Simulation summary

According to vdW-DF-cx, a (010) surface slab of elemental gallium (Ga) (thickness: approx. 12 Å) has an E_vac − E_F of 4.2 eV.